Computed values

* tetragonal strontium titanate [I4/mcm], nitrogen replacing oxygen (6-fold site), 1 in 24: r2SCAN+D3(BJ) total magnetization of the cell 1 μB, max. atomic spin moment ms 0.555 μB